Simulation summary

compound, symmetry, method, lowest optical-branch frequency at the BZ center (negative for an imaginary mode) [cm^-1]
MgCdSSe, "Cm, No. 8", PET-OMAD-S (machine-learned potential), 39.30